* W-substituted R3m InGaZnO4 (Ga-site fraction 6.25%, dopant density 7.7×10²⁰ cm⁻³), Ga and Zn separated into different layers, periodic neutral dopants, undoped r2SCAN lattice parameters, site sym. 3m, w/o SOC: LAK on r2SCAN geometries (remark: not checked against measurements; another form is close in energy, and other methods may prefer it) mean energy of the second-lowest majority-spin W d level in the conduction band relative to the VBM 3.79 eV, lower edge of the second-lowest majority-spin W d resonance in the conduction band relative to the valence band maximum 3.76 eV, highest energy of the second majority-spin W d-like level from the bottom in the conduction band above the top of the valence band 3.86 eV, occupation of the second-lowest resonant W d level in the conduction band, spin-majority channel 0.0 %, W site projection of the second-lowest spin-majority W d-derived conduction-band state 61 %